Calculated properties

an isolated pair of neutral Fe and Te atoms, lowest electronic state found, spin-unrestricted / scalar-relativistic PBE0 (remark: unlike r2SCAN's) / net number of unpaired spins (1 Å apart): 0.00 / net number of unpaired spins (1.5 Å apart): 4
CH2CH on W(110) / rev-vdW-DF2 / shortest bond from adsorbate C to surface W: 2.20 Å / shortest bond from adsorbate H to surface W: 2.06 Å / longest C-H bond length within the adsorbate: 1.16 Å / C-C bond length within the adsorbate: 1.49 Å
AlN(10-10) (initially clean) + 2.2 HBr(ads) per nm², reaction HBr(g) → HBr(surface, split or whole), lateral cell area of 0.93 nm² / rev-vdW-DF2//r2SCAN+rVV10 (remark: not checked against measurements) / mean reaction energy (from zero up to this coverage): -3.45 eV / mean reaction energy (from 1.1 per nm² up to this coverage): -3.65 eV
single gas-phase pair of neutral V and Rh atoms, collision: head-on, energy: CM frame, electronic state: lowest found / scalar-relativistic r2SCAN (remark: not checked against measurements; r2SCAN's free V atom has a configuration that isn't the lowest in CCSD(T)) / distance of closest approach (at 1 eV): 1.545 Å / distance of closest approach (at 3 eV): 1.494 Å / distance of closest approach (at 10 eV): 1.381 Å / distance of closest approach (at 30 eV): 1.222 Å / distance of closest approach (at 100 eV): 1.005 Å
BF(ads) → B(ads) + F(ads) on Mo(321) with 23.4 B atoms per nm² preadsorbed, simulation cell of 1.11 nm² in the surface plane / harmonic transition-state theory on RPBE//rev-vdW-DF2 (remark: the surface itself rearranges; the layer rearranges into a lower form than its reference; the layer has a lower arrangement that the search missed) / log10 of the backward rate constant in s⁻¹ (300 °C, per site at unit coverages): 7.7
a single Ru adatom on Ru(0001) with Ag in a quarter of its top layer / r2SCAN+rVV10 (remark: not checked against measurements; the slab's magnetism may be an artefact; the added element's arrangement is assumed) / hopping diffusion barrier in the easiest direction: 1.667 eV / barrier for exchange with a surface atom: 2.046 eV
the gas-phase ligand exchange Si(CH3)4 + BH3 → SiH(CH3)3 + BH2CH3 / ωB97M-V//ωB97X-D3(BJ) / Eckart tunneling factor at the highest transition state (100 °C): 1 / Eckart tunneling factor at the highest transition state (200 °C): 1 / Eckart tunneling factor at the highest transition state (300 °C): 1 / Eckart tunneling factor at the highest transition state (400 °C): 1
TMS-functionalized α-cristobalite SiO2(101) with 2.4 O-TMS and 2.4 OH per nm², surface C atom (bonded to 3 H, and to O of the adsorbate; 0.2 Å below the adsorbate-free surface's top heavy atom) beside reacted O3 (turned into CH3O3 (with CH3 from the slab, on Si)), coverage = 0.61/nm2 / r2SCAN ΔSCF on r2SCAN+rVV10 geometries (remark: its lab check passed, but had no case like this; one of several forms of this termination; other products may be lower) / core-level C 1s binding energy (from the vacuum level of the adsorbate-free surface, calibrated to one measured line): 291.31 eV
an isolated pair of neutral Sb and La atoms, lowest electronic state found, relative to the separate atoms / scalar-relativistic PBE0 (remark: not checked against measurements) / interaction energy (2.4 Å apart): -1.988 eV / interaction energy (2.6 Å apart): -2.843 eV
InP(100)-(2×2), ending in P dimers with one H each, band of the bend of PH bonded to two In and P (the higher in wavenumber of 2 such; 4 modes per cell), lateral cell size 1.4 nm² / PBEsol / harmonic wavenumber (intensity-weighted mean): 714 cm-1
bare m-ZrO2(-111) surface, etch step *Zr + *OH + HCl(g) → *Zr-Cl + H2O(g) (HCl turning OH into H2O; once the site has reacted with 1 HCl), lateral cell area of 1.33 nm² / r2SCAN+rVV10 (remark: not checked against measurements; other bonds change too) / overall barrier (largest rise from any state to a later one, desorption included): 0.65 eV
single gas-phase pair of neutral K and Ti atoms, lowest-energy state found, with respect to the isolated atoms / scalar-relativistic LDA (remark: not checked against measurements) / interaction energy (1.1 Å apart): 53.78 eV / interaction energy (1.2 Å apart): 36.03 eV / interaction energy (1.3 Å apart): 24.12 eV / interaction energy (1.4 Å apart): 15.95 eV / interaction energy (1.5 Å apart): 10.36 eV / interaction energy (1.6 Å apart): 6.578 eV
hydroxyl-terminated α-Al2O3(0001) at a bridging OH coverage of 15.3 nm⁻², Al atom (in AlHO; bonded to O, and to 3 O of the surface) of the adsorbed product of the step (O)2AlMe* + H2O → (O)2Al(OH)* + CH4 (earlier: AlMe3 monomer binds at O-H and loses Me as CH4, then the grafted group loses Me as CH4 to another O-H), coverage = 0.73/nm2 / PBEsol ΔSCF on r2SCAN+rVV10 geometries (remark: its lab check passed, but had no case like this; its calibration, in a metal, may not carry over; the product may have lower forms) / core-level Al 2p3/2 binding energy (from the vacuum level of the adsorbate-free surface, calibrated to one measured line): 77.63 eV
amorphous Si3N4 with surface densities of 4.3 NH2 and 4.3 NH per nm², reaction [C5H7O2]* + HfCp(NMe2)3 → NMe2* + [C5H7O2]Hf(C5H5)(NMe2)2 (HfCp(NMe2)3 = (cyclopentadienyl)tris(dimethylamido)hafnium) at a full inhibitor layer of acetylacetone (enol) (bound by Hacac + NH2* → C5H7O2* + NH3; 3.4 per nm²), less one molecule per cell,, lateral cell area: 1.16 nm² / r2SCAN+rVV10 (remark: not checked against measurements; from a constrained structure, not a true saddle; its edge-sharing tetrahedra may be unusually reactive; one patch of a glass that a learned potential made; the slab has a lower form) / transition-state energy (relative to the separated reactants): 3.43 eV / activation barrier (from the adsorbed state): 4.34 eV
gaseous Ni(CO)2(CNMe), name: dicarbonyl(methyl isocyanide)nickel / B2GP-PLYP-D3(BJ)//ωB97X-D3(BJ) (remark: not checked against measurements; the double hybrid and the other functionals disagree; an electronic state is unsure) / vertical ionization energy: 8.95 eV
Al in Fm-3m, cleavage through a sheet of Rh on Al sites in the (111) plane, 3.63 Rh per nm² or 1 per 4 primitive cells of the plane, neutral cell, cut between atomic planes 2.30 Å apart / r2SCAN / traction (at a rigid opening of 0.25 Å): 12.7 GPa / traction (at a rigid opening of 0.45 Å): 15.6 GPa / traction (at a rigid opening of 0.49 Å): 15.6 GPa / traction (at a rigid opening of 0.65 Å): 14.8 GPa / traction (at a rigid opening of 0.9 Å): 11.6 GPa / traction (at a rigid opening of 1.4 Å): 6.43 GPa